First-principles data

With PET-OMat-S (machine-learned potential), we obtain for yttrium tantalate (P-4m2) a lowest optical phonon at the zone centre (negative if imaginary) of -160.5 cm⁻¹. With LDA, we obtain for PbSi (I-4m2) (remark: doubtful: it includes the strain energy of another functional's geometry) an energy of formation of 0.52 eV per atom. Calculations on defect chalcopyrite CdGa2Se4 (I-4) with HSE06@PBE yield a calculated band gap of 2.10 eV. Measurements on CdGa2Se4 (I-4) find a band gap of 2.43 eV (single crystal, photoelectric measurements). Calculations on Co3Pt2Ni3 (P-4m2) (under biaxial strain of -0.8% in the (001) plane) with EAM (force field) yield an energy relative to the unstrained cell of 0.764 meV/atom and a mean in-plane stress, positive in tension of -1.359 GPa. With PBE+U, we obtain for MgFeMo2O8 (C2/m) a lattice constant a of 10.38 Å, a lattice constant b of 9.547 Å, a lattice constant c of 7.105 Å and a β of the conventional cell of 106.0 °. Calculations on CaMg3H8 (Immm) (P = 1.5 GPa) with PBE+D3(BJ) yield a hole mass (harmonic mean over directions) of 0.803 m_e. Calculations on HfW2Ta3N6 (Pmm2) with PBE yield a density of states within about 0.4 eV of the Fermi level of 0.390 states/eV per atom. Calculations on In2AlP2As (I-4m2) with PBEsol yield a lattice constant a of 4.104 Å, a lattice constant c of 17.41 Å, a density of 4.455 g/cm³ and a mean distance to the nearest neighbour of 2.484 Å. With r2SCAN, we obtain for HfZrTi4N6 (C2/m) (+2.4% uniaxial deformation along [001], cell otherwise fixed) a mean distance to the nearest neighbour of 2.168 Å, a shortest distance from Zr to its first shell of neighbours of 2.252 Å and a longest distance from Zr to its first shell of neighbours of 2.267 Å. Calculations on HfZrCo6B (P4mm) (-3.6% biaxial (100) strain at constant perpendicular cell length) with PET-OMat-S (machine-learned potential) yield an energy relative to the unstrained cell of 48.45 meV/atom and a mean in-plane stress, positive in tension of -19.66 GPa. Calculations on a sheet of As4Se3S3 (+2% uniaxial strain along a shortest lattice vector) with MACE-MPA-0 (machine-learned potential) yield an energy relative to the unstrained cell of 0.394 meV/atom and a uniaxial stress, positive in tension of 0.123 N/m. With r2SCAN+D3(BJ), we obtain for HfSSe (R3m) (+2.4% uniaxial deformation along [1-100]) a lattice constant a of 3.638 Å, a lattice constant c of 18.99 Å, a density of 6.730 g/cm³, a mean distance to the nearest neighbour of 2.598 Å, a shortest distance from Hf to its first shell of neighbours of 2.554 Å and a longest distance from Hf to its first shell of neighbours of 2.709 Å. Calculations on Sc5Si3 (P6_3/mcm) (fixed Sc5Ge3 cell) with PBE yield a density of states within about 0.4 eV of the Fermi level of 0.723 states/eV per atom. With PBEsol, we obtain for KScHf2O6 (Amm2) a volume of 13.5 Å³ per atom. With PBE+U, we obtain for Cs2VOF5 (Cmcm) a volume of 21.6 Å³ per atom. Calculations on AlPN2 (P3m1) with LDA yield a density of states within about 0.4 eV of the Fermi level of 0.165 states/eV per atom.